Calculations on a sheet of Zr2P2ClBr (+2% biaxial strain in its plane) with PET-OMat-S (machine-learned potential) yield an energy relative to the unstrained cell of 2.998 meV/atom and a mean in-plane stress, positive in tension of 1.050 N/m. With GGA-PBE, we obtain for a sheet of InS (+1.5% uniaxial strain in its plane, at right angles to a shortest lattice vector) a mean distance to the nearest neighbour of 2.554 Å, a height between the outermost atoms of 5.160 Å, a shortest distance from S to its first shell of neighbours of 2.554 Å, a longest distance from S to its first shell of neighbours of 2.562 Å and a transverse strain in the plane of -0.402 %. With revTPSS, we obtain for rutile-type silica a mean electron effective mass of 0.41 m_e. When SiO2 (amorphous) is measured, the electron mass is 0.5 m_e (film, tunnelling effective mass, thermally grown thin oxide, Fowler-Nordheim tunnelling). Calculations on cesium nickel oxide (Cs2NiO2) [I4/mmm, no. 139] with LAK yield a net magnetic moment of 0.4 μB/atom. Calculations on ReTe2 [Pa-3] (+0.8% biaxial strain in the (110) plane) with GGA-PBE yield a volume of 24 Å³/atom. With GGA-PBEsol, we obtain for lithium tantalum niobium oxide (Li2TaNbO6) [R3, no. 146] a lattice constant a of 5.134 Å, a lattice constant c of 13.79 Å, a density of 6.073 g/cm³ and a mean distance to the nearest neighbour of 1.931 Å. Calculations on VSeTe [P-3m1] with GGA-PBE (remark: doubtful: it includes the strain energy of another functional's geometry) yield a formation energy of -0.5 eV/atom. With SevenNet-l3i5 (machine-learned potential), we obtain for Ge2S3Te [R-3m, no. 166] (remark: without LO-TO splitting) a highest zone-center phonon frequency of 306 cm-1.